With r²SCAN, we obtain for an O atom (bonded to 2 In and 1 Ga; 3.15 Å from the defect) at an O vacancy (charge 0; the missing O was bonded to 2 In and 1 Zn; nearest metals In at 1.8 Å, In at 1.9 Å, Zn at 2.0 Å, Ga at 3.0 Å and Zn at 3.4 Å) in a-InGaZnO₄ model prepared by cooling at 3 K/ps (remark: not checked against measurements; a learned potential made the glass; with the core hole its sign may differ) an initial-state O 1s core-level binding energy shift relative to the O average in the defect-free film of -0.04 eV and a ΔE_B(O 1s, initial state) with respect to the same site in the defect-free cell of 0.16 eV.